Calculated properties

compound & case & method & remark & ⁶⁹Ga isotropic HFC constant [MHz] & smallest-magnitude ⁶⁹Ga A-tensor principal value [MHz] & ⁶⁹Ga hyperfine tensor eigenvalue of second-largest magnitude [MHz] & ⁶⁹Ga hyperfine principal value (largest in magnitude) [MHz] \\
\hline
amorphous In-Ga-Zn oxide (In:Ga:Zn = 1:2:1) & Ga atom (neighbours O at 1.83, 1.84 and 1.89 Å; H at 1.63 Å; nearest metal In at 2.94 Å; 1.63 Å from the defect) at an O vacancy holding one H (charge 0; as H on metal; the missing O was bonded to 2 In and 1 Ga; nearest metals Ga at 2.0 Å, In at 2.1 Å, In at 2.2 Å, In at 3.2 Å and Zn at 3.3 Å) & r2SCAN meta-GGA & not checked against measurements; a learned potential made the glass; it may ionize in a larger cell; this method's Ga and In couplings were 30 to 70% too small in two measured radicals; the isotropic part lacks core polarization; this form is never the stable one in HSE06 & 404 & 383 & 385 & 443 \\
amorphous InGaZnO4 (cooled at 3 K/ps) & Ga atom (neighbours O at 1.80 and 1.85 Å; H at 1.68 Å; nearest metal Zn at 2.77 Å; 1.66 Å from the defect) with the most spin in its sphere at an O vacancy holding one H (charge 0; as H on metal; the missing O was bonded to 2 In and 1 Ga; nearest metals Ga at 1.7 Å, In at 2.0 Å, In at 2.4 Å, Ga at 3.3 Å and Zn at 3.4 Å) & HSE06 on r2SCAN geometries & not checked against measurements; a learned potential made the glass; it may ionize in a larger cell; this method's Ga and In couplings were 30 to 70% too small in two measured radicals; the isotropic part lacks core polarization; this form is never the stable one in HSE06 & 2112 & 2036 & 2042 & 2257 \\
amorphous GaZnO_x (Ga/Zn = 2/1) & Ga atom (neighbours O at 1.82, 1.84, 1.88 and 1.89 Å; nearest metal Ga at 2.94 Å; 4.28 Å from the defect) at an O vacancy holding one H (charge 0; as H on metal; the missing O was bonded to 2 Ga and 1 Zn; nearest metals Ga at 1.8 Å, Ga at 2.0 Å, Zn at 2.4 Å, Ga at 3.6 Å and Ga at 3.6 Å) & r2SCAN meta-GGA & not checked against measurements; a learned potential made the glass; it may ionize in a larger cell; this method's Ga and In couplings were 30 to 70% too small in two measured radicals; the isotropic part lacks core polarization; this form is never the stable one in HSE06 & 102 & 98.0 & 99.0 & 108 \\
amorphous In-Ga-Zn oxide (In:Ga:Zn = 1:3:6) & Ga atom (neighbours O at 1.87, 1.89, 1.93, 1.99 and 2.01 Å; nearest metal Zn at 2.80 Å; 3.84 Å from the defect) at an O vacancy holding one H (charge 0; as H on metal; the missing O was bonded to 2 Ga and 1 Zn; nearest metals Ga at 1.7 Å, Zn at 2.0 Å, Ga at 2.3 Å, Zn at 3.2 Å and Ga at 3.3 Å) & LAK on r2SCAN geometries & not checked against measurements; a learned potential made the glass; the isotropic part lacks core polarization; this form is never the stable one in HSE06 & 67.3 & 63.6 & 63.9 & 74.3 \\